When Y3Ni2RhIn3 [P-62m] is calculated with r2SCAN meta-GGA, the real part of the dielectric function at 633 nm is 1.7 and the imaginary part of the dielectric function at 633 nm is 15.
When orthorhombic Nb6VSn [No. 65] is calculated with r2SCAN meta-GGA, the real part of the dielectric function at 633 nm is -3.3 and the imaginary part of the dielectric function at 633 nm is 27.
We ran r2SCAN meta-GGA on tetragonal BaCa2Mg [No. 139] and found that its real part of the dielectric function at 633 nm is -6.4 and its imaginary part of the dielectric function at 633 nm is 5.1.
When rhombohedral Ca2Pd6P [No. 166] is calculated with r2SCAN meta-GGA, the real part of the dielectric function at 633 nm is -0.25 and the imaginary part of the dielectric function at 633 nm is 12.